Computed values

crystal  symmetry  method  real part of the dielectric function at 633 nm  absorptive part ε$_2$ of the complex permittivity for 633 nm light
tetragonal Pt$_4$GaSb  P4/mmm, #123  r2SCAN  -5.6  17